First-principles data

Compound & System & Method & Remark & Infrared band strength per cell for out-of-plane polarisation [km/mol] \\
\hline
α-cristobalite SiO₂(101) surface with 4.9 single silanol groups per nm² & band of the Si-O stretch of OH bonded to Si and Y (one mode per cell) at the reacting site before the step Y-O-H* + HfCl4 → Y-O-HfCl3* + HCl (earlier: YCp3 binds at O-H and loses Cp as CpH, then H2O replaces the grafted group's Cp with OH, releasing CpH (twice)), computational cell 1.6 nm² in area & rev-vdW-DF2 & not checked against measurements; one OH had gained or lost an atom beforehand, which the equation doesn't show & 48 \\